| Formula | System | Theory | Remark | Result |
|---|---|---|---|---|
| clean (110) surface of tantalum | Cl atom (bonded to 3 Ta of the surface; one of 2 alike) of reacted SiHCl3 (split into ClSi (on Ta), H (on Ta) and 2 × Cl (on Ta)), adsorbate coverage of 0.81 per nm² | PBEsol ΔSCF on r2SCAN+rVV10 geometries | its lab check passed, but had no case like this; other products may be lower | Cl 2p3/2 binding energy (referenced to the Fermi level, calibrated to one measured line) 199.68 eV |
| the reaction Ir(CH2CHCH2)(CO)3* → Ir(CH2CHCH)(CO)3* + H* on Ir(111) precovered with 7.4 O per nm² | 1.61 nm² cell | r2SCAN+rVV10//rev-vdW-DF2 | the same calculation in rev-vdW-DF2 missed its lab check on clean surfaces' barriers; the barrier may be far too high, as the path may not begin at the reactant's lowest pose | E_a,app (from the gas-phase reactant) -2.03 eV |